DFT results

Q: What does DD-PBE0 on HSE06 geometries give for Cl on O's site next to Ga on Zr's site in monoclinic ZrO2 (space group P21/c) (charge +1, spin 1/2, on the O site with 3 Zr at a mean 2.09 Å, about C1 symmetry) (remark: this charge is never the stable one)?
A: The sum of Cl atomic spin populations is 0.02 electrons, the sum of Ga atomic spin populations is 0.00 electrons, the sum of O atomic spin populations is 1.02 electrons and the sum of Zr atomic spin populations is -0.03 electrons.